DFT results

| Formula | Space group | System | Method | Voronoi atomic spin population ρ [electrons] |
|---|---|---|---|---|
| 4H-SiC | - | defect pair of Si-site vanadium and a missing Si atom, 4H polytype, charge -1, spin 1, on the hexagonal site of Si and the quasi-cubic site of Si, about Cs symmetry, nucleus: Si with 4 C at 1.83 to 1.91 Å, 3.68 Å from the atom with the most spin, mean of 2 alike | r2SCAN on HSE06 geometries | 0.005 |
| monoclinic HfO2 | P21/c | nearest-neighbor S(O)–W(Hf) pair, charge 0, spin 1, on the O site with 3 Hf at a mean 2.08 Å, about C1 symmetry, nucleus: Hf with 7 O at 2.04 to 2.26 Å, 3.35 Å from the atom with the most spin | DD-PBE0 on HSE06 geometries | 0.005 |
| ordered Hf0.5Zr0.5O2 | Pc | nearest-neighbor La(Zr)–W(Hf) pair, polar orthorhombic phase, Hf and Zr in alternate (001) planes, charge 0, spin 1/2, about C1 symmetry, nucleus: Zr with 7 O at 2.03 to 2.26 Å, 3.48 Å from the atom with the most spin | PBEsol on HSE06 geometries | 0.006 |